DFT results

MgPd<sub>3</sub> (Cmmm), ε = -3.6% along [001], all other strain components zero by PBE (remark: doubtful) => energy relative to the unstrained structure 12.19 meV atom⁻¹
Rh5Ga2As (Pbam), +1% biaxial strain in the (100) plane by MACE-MPA-0 (machine-learned potential) => energy relative to the unstrained structure 2.256 meV atom⁻¹, average in-plane stress (σ<sub>xx</sub> + σ<sub>yy</sub>)/2 (tensile > 0) 2.486 GPa
cubic Cs3AlF6 (Fm-3m), -0.5% uniaxial strain along [110] by r2SCAN => energy relative to the unstrained structure 0.033 meV atom⁻¹, uniaxial stress (tension positive) -0.104 GPa
TiV2NbSi8 (Pmm2), +2% biaxial strain in the (001) plane, other dimensions held by PET-OMat-S (machine-learned potential) => energy relative to the unstrained structure 12.98 meV atom⁻¹, average in-plane stress (σ<sub>xx</sub> + σ<sub>yy</sub>)/2 (tensile > 0) 7.120 GPa
hexagonal GaN, (0001)-plane biaxial strain: +3.6% by SevenNet-0 (machine-learned potential) => energy relative to the unstrained structure 33.45 meV atom⁻¹, average in-plane stress (σ<sub>xx</sub> + σ<sub>yy</sub>)/2 (tensile > 0) 11.96 GPa
Ca2CdGeO5 (Pmm2), +4.5% shear strain between [100] and [001] by PET-OMAD-S (machine-learned potential) => energy relative to the unstrained structure 0.905 meV atom⁻¹, shearing stress (τ) 0.323 GPa
Sc<sub>2</sub>Ti<sub>2</sub>O<sub>7</sub> (C2/m), (010)-plane biaxial strain: -0.75% by r2SCAN => energy relative to the unstrained structure 1.130 meV atom⁻¹, average in-plane stress (σ<sub>xx</sub> + σ<sub>yy</sub>)/2 (tensile > 0) -1.665 GPa
Si<sub>2</sub>GeN<sub>4</sub> (P2<sub>1</sub>/m), (100)-plane biaxial strain: -1.2% by PET-OMat-S (machine-learned potential) => energy relative to the unstrained structure 4.320 meV atom⁻¹, average in-plane stress (σ<sub>xx</sub> + σ<sub>yy</sub>)/2 (tensile > 0) -5.248 GPa